The recoil ejection of Br from the surface of Br/Cu(110) at a coverage of 8.4 atoms/nm² (T = 0 K, cell area A = 0.72 nm², E_recoil = 3.423 eV, outward and ⊥ surface, outermost Br bound to 2 substrate Cu atoms, single trajectory) was studied in r²SCAN molecular dynamics (remark: may be off, as the trajectory didn't conserve energy well), where its greatest force pulling the Br back equals 1.39 eV/Å, its rise of the Br at the greatest force equals 0.77 Å, its angle of its flight from the normal (as the Br comes clear) equals 0 degrees, its kinetic energy of its lateral motion (as the Br comes clear) equals 0.00 eV, its kinetic energy of the slab (as the Br comes clear) equals 0.18 eV and its largest displacement in the slab (as the Br comes clear) equals 0.32 Å.